Task: estimate the GLLB-SC result for ordered Cd₀.₃₇₅Zn₀.₆₂₅S₀.₅Se₀.₅ [P3m1] (P = 6 GPa).
Answer: calculated band gap 1.9 eV

Task: estimate the HLE17 result for Ge1 Na2 Te4 Zn1 [I4̄] (with the lattice vectors of Na₂ZnSnTe₄).
Answer: calculated band gap 1.5 eV

Task: estimate the HSE06@PBE result for Bi1 Ca2 O6 Ta1 [C2/m].
Answer: calculated band gap 3.5 eV

Task: estimate the LAK result for Ag2Al2S2TeSe [P1] (P1 order with 58% unlike pairs).
Answer: calculated band gap 1.0 eV

Task: estimate the BLYP result for Al2 N4 Sc1 Y1 [I4̄m2].
Answer: calculated band gap 1.1 eV

Task: estimate the DFT-HSE06 result for Fe1 Ir2 Mg1 [Fm3̄m].
Answer: calculated band gap 0.0 eV

Task: estimate the DFT-r2SCAN result for ordered Ge₀.₈Si₀.₂C [Cm] (+0.5% strain applied along the [010] axis).
Answer: calculated band gap 0.0 eV

Task: estimate the optB88-vdW result for Ag1 Co4 Ni3 [P3m1].
Answer: calculated band gap 0.0 eV